DFT results

Within r²SCAN, TbMoSi (Pmmn) (remark: 4f moments left out; the magnetic order is undecided) is found to have a magnetic moment of 0.2 μB per atom.
Fe5CoAl6 (P2/m) was studied in r²SCAN (remark: the magnetic order is undecided), where its magnetic moment equals 0.0 μB per atom.